Calculated properties

Neutral Sb on the P site (Sb_P) in ordered GaP0.5Sb0.5 (P3m1, trigonal) (supercell of 36 atoms) was studied in PBE+D3(BJ), where its density of states within about 0.4 eV of the Fermi level equals 0.074 states/eV per atom.
Within PBEsol+D3, the (110) surface of chalcopyrite CuGaS2 (I-42d) (7.5 Å film) (remark: doubtful: it includes the strain energy of another functional's geometry) is found to have a surface energy of 0.87 J/m².
Within LDA, a 2D sheet of GeBi2Te4 (R3m, rhombohedral) (1-layer slab) is found to have a calculated band gap of 0.33 eV. Measurements on bulk GeBi2Te4 (R-3m) find a band gap of 0.2 eV (0 K).
ordered YSc0.5In1.5N3 (Pm, monoclinic) was studied in PBE, where its mean distance from Sc to its 5 nearest neighbours equals 2.253 Å and its mean distance from In to its 5 nearest neighbours equals 2.299 Å.
A Ga atom occupying a Si lattice site (Ga_Si) (next to 4 Si) in ordered Si0.5Ge0.5 (P-6m2, hexagonal) (sublattice concentration 1/16) was studied in optB88-vdW (remark: doubtful: it includes the strain energy of another functional's geometry), where its substitution energy equals 0.17 eV.
Within LDA, Ag at a substitutional site (Ag_Pt) in face-centered cubic Pt (sublattice concentration 1/27) (remark: doubtful: it includes the strain energy of another functional's geometry) is found to have a substitution energy of 0.16 eV.
ordered Cd0.75Zn0.25Se (P3m1, trigonal) was studied in PBEsol, where its lattice constant a equals 4.207 Å and its lattice constant c equals 13.86 Å.
A 2D sheet of ordered Sb2Se0.5Te2.5 (P2/m, monoclinic) (3L) was studied in r2SCAN+D3(BJ), where its mean distance to the nearest neighbour equals 2.995 Å, its height between the outermost atoms equals 27.93 Å and its mean spacing of the layers equals 10.29 Å.
Within r2SCAN+rVV10, a 2D sheet of BiSbSTe2 is found to have an ionization potential of 5.35 eV.
Within PBE0, a Ni atom occupying a Ti lattice site (Ni_Ti) (site 1 of 2) in ordered Ba0.5Sr0.5TiO3 (R3m, rhombohedral) (sublattice concentration 1/8) is found to have a calculated gap between filled and empty levels of 2.347 eV.
The (010) face of Al6As4SbP (Cm, monoclinic) (t_film = 18.4 Å) was studied in PBEsol+D3(BJ) (remark: doubtful: it includes the strain energy of another functional's geometry), where its surface energy equals 1.06 J/m².
A sheet of tetragonal BiOI (P4/nmm) (2 layers) was studied in r2SCAN+D3(BJ), where its electron affinity equals 4.66 eV.
SrO10 (P4/mcc, tetragonal) was studied in PBE+D3(BJ), where its density equals 2.899 g/cm³, its mean distance to the nearest neighbour equals 1.392 Å, its lattice constant a equals 5.683 Å, its lattice constant c equals 8.781 Å and its mean distance from Sr to its 8 nearest neighbours equals 2.611 Å.
Within PBE, the (110) face of ordered Sn0.5Ge0.5Se0.5Te0.5 (P4mm, tetragonal) (t_film = 11.8 Å) is found to have an ionization potential of 4.32 eV.
La3Te2S (I4/mmm, tetragonal) was studied in PET-OMAD-S (machine-learned potential), where its shear modulus (Hill average) equals 15.65 GPa, its Young's modulus (Hill average) equals 43.26 GPa, its elastic constant C11 equals 81.15 GPa, its elastic constant C12 equals 80.44 GPa, its elastic constant C13 equals 22.84 GPa and its elastic constant C33 equals 137.3 GPa.
The (11-20) surface of CuPt-ordered InGaAs2 (R3m) (6.2 Å film) was studied in SCAN, where its ionization potential equals 5.12 eV.